[Boltzmann equation in PET-OMat, on a structure that the potential relaxed and DFT didn't] cubic Cs4VSe4 [P-43n, no. 218], temperature: 300: mean ratio of phonon linewidth to phonon frequency at 300 K from the Boltzmann equation with MLIP force constants = 6.74 %, off-diagonal fraction κOD/κL at 300 K (phonon Boltzmann transport, MLFF) = 38.50 %, fractional four-phonon scattering rate Γ4/Γ_tot of heat-carrying phonons at 300 K from the Boltzmann transport equation (BTE) using an ML interatomic potential = 14.5 %, mean free path above which phonons carry half of the heat at 300 K (Boltzmann transport, machine-learned potential) = 12.7 nm
[HSE06 with spin-orbit coupling where it matters, averaged at 300 K, over all directions] tetragonal Cs5Ag2PO4 [P-42m, no. 111], carriers: holes: direction-averaged hole mass from HSE06 = 0.81 mₑ
[DFT (r2SCAN)] beta-divanadium hydride [C2/m, no. 12]: mass density = 5.96 g/cm³, energy above the convex hull of competing phases = 9 meV per atom, total DOS at the Fermi energy = 0.72 per eV per atom
[DFT (r2SCAN)] tetragonal BeSiS3 [P42/mnm, no. 136]: compression modulus = 48 GPa
[DFT (r2SCAN)] tetragonal Be2Si7S16 [I-42m, no. 121], (110) surface plane: surface energy γ = 0.17 J/m2
[r2SCAN with independent particles and HSE06's gap, where absorption reaches 1 per μm] trigonal In2GaSiS3 [P-3m1, no. 164] (remark: 0.43 eV above the gap): absorption onset (α = 1 μm⁻¹) = 1.83 eV
[DFT (r2SCAN)] TiNi8Ga3 [Pmma]: mass density = 8.78 g/cm³, energy above the convex hull of competing phases = 11 meV per atom, cohesive energy Ec = 4.59 eV atom⁻¹, total DOS at the Fermi energy = 0.45 per eV per atom
[r2SCAN+D4] AgI [P3221]: mass density = 6.34 g/cm³, energy above the convex hull of competing phases = 25 meV per atom [measured: AgI (α (hexagonal), P63mc): density 5.683 g/cm³ (303 K)]
[DFT (r2SCAN)] trigonal Li2TiO2 [P31m, no. 157]: compression modulus = 108 GPa
[DFT (r2SCAN)] orthorhombic MnFe2B4 [Immm, no. 71]: net spin moment = 0.00 μB/atom
[Boltzmann equation in PET-OMat, on a structure that the potential relaxed and DFT didn't] orthorhombic CaMo2O4 [Pnma, no. 62], temperature: 300: off-diagonal fraction κOD/κL at 300 K (phonon Boltzmann transport, MLFF) = 6.00 %, fractional four-phonon scattering rate Γ4/Γ_tot of heat-carrying phonons at 300 K from the Boltzmann transport equation (BTE) using an ML interatomic potential = 16.0 %, mean free path above which phonons carry half of the heat at 300 K (Boltzmann transport, machine-learned potential) = 19.9 nm, a-axis lattice thermal conductivity at 300 K (BTE, machine-learned potential) = 3.28 W/(m K), lattice thermal conductivity along the b axis at 300 K from the Boltzmann transport equation with a machine-learning potential = 12.31 W/(m K), MLIP-based BTE lattice thermal conductivity along c at 300 K = 5.05 W/(m K)
[DFT (r2SCAN)] orthorhombic Ti2BN [Cmcm, no. 63]: rigidity modulus = 164 GPa, tensile modulus = 401 GPa
[DFT (r2SCAN)] orthorhombic KTlSe [Pmn21, no. 31]: r2SCAN electronic dielectric constant = 5.63
[DFT (PBEsol)] MnIrSi3 [Pbcn]: rigidity modulus = 124 GPa, tensile modulus = 313 GPa
[DFT (r2SCAN)] hexagonal Hf2B2C [P63/mmc, no. 194], (10-13) surface plane: electron work function = 4.40 eV
[Boltzmann equation in PET-MAD, on a structure that the potential relaxed and DFT didn't] hexagonal LiTaO2 [P63/mmc, no. 194], temperature: 300: average κL at 300 K (MLIP, BTE) = 22.09 W/(m K), κL along the highest-κL direction (BTE, MLIP, 300 K) = 29.30 W/(m K), LTC in the most thermally resistive direction at 300 K from the phonon Boltzmann equation with MLIP force constants = 7.68 W/(m K), lattice thermal conductivity anisotropy ratio κ_max/κ_min at 300 K (BTE, machine-learned potential) = 3.81, κL,avg (300 K, isotopically pure, BTE, MLIP) = 22.16 W/(m K), mean ratio of phonon linewidth to phonon frequency at 300 K from the Boltzmann equation with MLIP force constants = 2.23 %